DFT results

DFT (r2SCAN) gives the Sn_Ge defect in Y₄Ge₂N (I4/mmm) (1 in every 10 substituted) a density of states within about 0.4 eV of the Fermi energy of 0.603 states/eV per atom.